DFT results

We ran ωB97X-D3(BJ) on the transition state of the gas-phase protolysis SiF3NH2 + NH3 → SiF2(NH2)2 + HF (singlet path) and found that its Si-F distance (breaking bond) is 2.17 Å, its Mayer bond order (MBO) of the Si–F bond being broken is 0.38, its H-N distance (breaking bond) is 1.24 Å, its Mayer bond order (MBO) of the H–N bond being broken is 0.51, its Si-N distance (forming bond) is 1.81 Å and its Mayer bond index for the forming Si-N bond is 0.92. We ran ωB97X-D3(BJ) on the product complex for the gas-phase ligand-exchange reaction InF3 + SiH(CH3)3 → InHF2 + SiF(CH3)3 (singlet) and found that its Si-F bond distance (bond that forms during the reaction) is 1.68 Å and its Mayer bond order (MBO) of the Si–F bond created during the reaction is 0.79.